First-principles data

Task: estimate the DFT-PBEsol result for Ba2WO5 [C2/c].
Answer: K$_0$ 89 GPa

Q: What does PET-OMAD-S (machine-learned potential) give for MgCdPt2In2 [P-4m2]?
A: The K$_0$ is 91 GPa.

Task: estimate the PET-MAD-S 1.6 (machine-learned potential) result for In$_4$Al$_2$N$_5$P [#156].
Answer: K$_0$ 133 GPa

Q: What does DFT-r2SCAN give for Ru$_4$Al$_3$Ge [#123]?
A: The K$_0$ is 225 GPa.

Task: estimate the DFT-HSE06 result for CaTi2N3 [Immm].
Answer: K$_0$ 186 GPa

Q: What does DFT-HSE06 give for FeCuN [#129] (remark: doubtful)?
A: The K$_0$ is 146 GPa.

Q: What does DFT-PBEsol give for Ba2TiSnS6 [R-3]?
A: The K$_0$ is 70 GPa.

Task: estimate the MACE-MPA-0 (machine-learned potential) result for CuInAl2Ga2O8 [Imm2].
Answer: K$_0$ 162 GPa

Task: estimate the DFT-PBEsol result for Ru$_2$CoAl$_3$ [#123].
Answer: K$_0$ 208 GPa

Q: What does PET-OMAD-S (machine-learned potential) give for MoAuAl [#107]?
A: The K$_0$ is 176 GPa.

Task: estimate the DFT-PBEsol result for MnFe$_3$Co$_2$Ni$_2$ [#21] (remark: doubtful).
Answer: K$_0$ 180 GPa

Task: estimate the PET-OMat-S (machine-learned potential) result for NiCo$_2$SiGe [#187].
Answer: K$_0$ 182 GPa

Task: estimate the DFT-PBEsol result for Sc2RhPt [P4/mmm].
Answer: K$_0$ 152 GPa

Q: What does PET-OMat-S+D3(BJ) (machine-learned potential) give for K4H4TeSSe2 [Cm]?
A: The K$_0$ is 14 GPa.

Q: What does PET-OMat-S (machine-learned potential) give for CoGaS [#31]?
A: The K$_0$ is 103 GPa.

Task: estimate the SevenNet-0 (machine-learned potential) result for ordered GeAs$_{0.25}$P$_{0.75}$ [#107].
Answer: K$_0$ 67 GPa

Task: estimate the DFT-HSE06 result for RbIn$_2$ [#74].
Answer: K$_0$ 20 GPa

Task: estimate the DFT-HSE06 result for SrCaAg2Ga2 [P-3m1].
Answer: K$_0$ 44 GPa

Task: estimate the DFT (LDA) result for TiCoAl [I4mm].
Answer: K$_0$ 166 GPa

Task: estimate the PET-MAD-S 1.6+D3(BJ) (machine-learned potential) result for TePI [#156].
Answer: K$_0$ 26 GPa

Q: What does DFT-HSE06 give for NbAgAu [P63/mmc]?
A: The K$_0$ is 169 GPa.

Q: What does PET-OMat-S (machine-learned potential) give for HfMoGe$_4$ [#12]?
A: The K$_0$ is 124 GPa.

Task: estimate the DFT-PBEsol result for ZrTi$_3$Ag$_2$Cu$_2$ [#107].
Answer: K$_0$ 134 GPa

Task: estimate the PET-OMat-S (machine-learned potential) result for ZrPdSi$_2$ [#166].
Answer: K$_0$ 137 GPa